First-principles data

| compound | space group | system | theory | remark | result |
|---|---|---|---|---|---|
| β-YF3-type GdF₃(010) slab | - | 3.5 Å thick | HSE06 hybrid DFT | - | electron affinity 1.88 eV |
| Hf3Se | Cmcm | - | DFT (PBEsol) | - | incompressibility 132 GPa |
| α-CsReO4 | I41/amd | (001) surface, 7.3 Å film | DFT-LDA | - | E_vac − E_VBM 7.41 eV |
| IrBi₂(001) slab | C2/m | 11.4 Å thick | HISS | - | WF 4.07 eV |
| BaSn₃(0001) slab | P6₃/mmc | 8.1 Å thick | r2SCAN meta-GGA | doubtful | density of states within about 0.2 eV of the Fermi energy 0.712 states/eV per atom |
| SnGe₂SiSeS₇ | P1 | - | LAK | - | calculated band gap 3.00 eV |
| Sr₂ZnAl₃(010) slab | Cm | 9.4 Å thick | HSE06 hybrid DFT | - | WF 3.39 eV |
| TiV3O6 | R3m | Mg substituting for V (site 1 of 3), 1 in 9 | DFT (PBEsol) | - | density of states within about 0.4 eV of the Fermi energy 0.372 states/eV per atom; largest local magnetic moment (spin contribution) 1.051 μ_B |
| BaZn₅ | Cmcm | substitutional Au on the Zn site (site 2 of 3), substituted fraction x = 1/20 | optB88-vdW | doubtful: it includes the strain energy of another functional's geometry | substitutional energy -0.58 eV |
| perovskite YFeO₃(100) slab | - | 5.5 Å thick | DFT (PBEsol) | - | WF 4.13 eV |
| Sc₂HfIr₉ | P4/mmm | neutral B in an interstitial position, simulation box of 24 atoms | r2SCAN meta-GGA | - | max. displacement of host atoms 0.142 Å |
| Ag₃TeSe₄ | Pmn2₁ | - | HSE06 hybrid DFT | - | calculated band gap 0.00 eV |
| InAlAsSb | R3m | (11-20) surface, 4.3 Å film | DFT (PBEsol) | - | electron affinity 3.70 eV |
| CuSnSbSe₃(010) slab | P2₁/m | 8.0 Å thick | SCAN+rVV10 | - | electron affinity 4.43 eV |
| K₂ScRuO₆ | Fm3̄m | neutral O vacancy defect, simulation box of 40 atoms | DFT-LDA | - | density of states within about 0.4 eV of the Fermi energy 0.457 states/eV per atom |
| CaAgBi(101̄0) slab | P6₃mc | 4.2 Å thick | DFT (PBEsol) | - | calculated minimum vertical band gap 0.460 eV |
| Lu₂TiO₅(001) slab | Cmcm | 15.4 Å thick | SCAN+rVV10 | - | E_vac − E_VBM 4.64 eV |
| K₃InBr₄ | I4/mmm | neutral In vacancy defect, simulation box of 32 atoms | DFT-LDA | - | net spin magnetic moment per cell 0.956 μ_B; largest local magnetic moment (spin contribution) 0.344 μ_B |
| Pb₃TiSn₂O₉ | P3m1 | neutral Sn vacancy defect (site 1 of 2), simulation box of 30 atoms | DD-r2SCANH | doubtful: the moment doesn't fit the electron count, so bands are partly filled on this k-mesh | calculated maximum gap around the Fermi energy 1.039 eV; calculated highest occupied to lowest unoccupied eigenvalue gap 0.000 eV; net spin magnetic moment per cell 2.226 μ_B; largest local magnetic moment (spin contribution) 0.677 μ_B |
| BaAgBi(100) slab | P4/nmm | 12.4 Å thick | r2SCAN+D3(BJ)-ATM | doubtful: the gap is so narrow that the bands may be crossed or inverted | calculated band gap 0.08 eV |
| Mn₃BeSe₄ | P4̄3m | - | HSE03 | not the ground state | largest local magnetic moment (spin contribution) 4.523 μ_B |
| Sr₂MgIr₄Sb₃ | C222 | substitutional Pt on the Ir site (site 1 of 3), substituted fraction x = 1/12 | HSEsol | - | density of states within about 0.4 eV of the Fermi energy 0.405 states/eV per atom |
| W3Si5C8 | Cm | Al substituting for Si (site 5 of 5), 1 in 10 | r2SCAN meta-GGA | - | lattice parameter a 19.93 Å; unit cell dimension b 3.217 Å; cell parameter along the c axis 5.837 Å; average of the 4 shortest interatomic distances from the doping site 1.954 Å; lattice volume change on a per-atom basis 0.996 % |
| L12 TiAl₃ | Pm3̄m | substitutional Sn on the Ti site, substituted fraction x = 1/8 | r2SCAN meta-GGA | - | density of states within about 0.4 eV of the Fermi energy 0.519 states/eV per atom |